| crystal | symmetry | system | theory | result | experimental value |
|---|---|---|---|---|---|
| chalcopyrite-type ZnSnSb2 | - | - | r2SCAN | lattice constant a 6.325 Å; lattice constant c 12.63 Å | a = 6.28, c = 12.56 Å (chalcopyrite) |
| NbCuAl2 | P4/mmm | Zn substituting for Cu, 1 in 8 | HISS | density of states within about 0.4 eV of the Fermi level 0.180 states/eV per atom | - |